Compound; Symmetry; Case; Method; Strain component in the direction normal to (0001) [%]
Sn4S7Se; P3m1; -1.2% biaxial strain in the (0001) plane; PBE+D3(BJ); 1.041
epsilon-TaN; No. 189; (0001) biaxial strain, ε = +1%; DFT-PBEsol; -0.458
ScZnAlO₄; No. 160; (0001) biaxial strain, ε = -1.5%; DFT (LDA); 1.290
1T-PtS₂; No. 164; (0001) biaxial strain, ε = -1.2%; rev-vdW-DF2; 2.704
ordered In₀.₅Ga₀.₅P; No. 156; (0001) biaxial strain, ε = +4.5%; DFT-PBE; -1.771
MgSc₇; No. 187; (0001) biaxial strain, ε = +1.2%; DFT (LDA); -0.691
alpha-Al₂S₃; -; (0001) biaxial strain, ε = -1%; DFT-PBE; 0.655
LaLuO₃; No. 156; (0001) biaxial strain, ε = -1.2%; DFT-PBE; 1.302
SnHfO₃; No. 148; (0001) biaxial strain, ε = -4.5%; rev-vdW-DF2; 5.074
CdZn₅O₆; No. 156; (0001) biaxial strain, ε = +1%; DFT-PBE; -0.885
Sc4InN5; R-3m; -2% biaxial strain in the (0001) plane; DFT-PBE; 0.936
Li2TaNbO6; R3; +2.4% biaxial strain in the (0001) plane; DFT-PBE; -1.246
SnPt₂Sb₂Te₆; No. 160; (0001) biaxial strain, ε = -1%; rev-vdW-DF2; 1.470
W2Mo3N5; P-6m2; -0.8% biaxial strain in the (0001) plane; DFT-PBEsol; 0.551
ordered Cd₀.₅Zn₀.₅S₀.₅Se₀.₅; No. 156; (0001) biaxial strain, ε = +0.5%; DFT-PBE; -0.350
ordered Cs₀.₅Rb₀.₅MgCl₃; No. 187; (0001) biaxial strain, ε = -3%; DFT-PBE; 0.522
Si₂CGe; No. 156; (0001) biaxial strain, ε = +0.5%; DFT-PBEsol; -0.275
Ti₃Ir₃GeSi₂; No. 174; (0001) biaxial strain, ε = -2%; DFT-PBEsol; 1.788
SiO2; P6422; -0.8% biaxial strain in the (0001) plane; DFT-r2SCAN; 0.945
ordered In₀.₅Al₁.₅O₃; No. 146; (0001) biaxial strain, ε = +1.2%; DFT-PBEsol; -0.740
HfRhGe; P-62m; -2% biaxial strain in the (0001) plane; DFT-r2SCAN; 2.212
HfMoCN; P3m1; +1.5% biaxial strain in the (0001) plane; DFT-PBEsol; -0.825
Li4In3GaSe8; R3m; +0.5% biaxial strain in the (0001) plane; DFT-PBE; -0.354
1T-TiTe₂; No. 164; (0001) biaxial strain, ε = +3%; PBE+D3(BJ); -1.911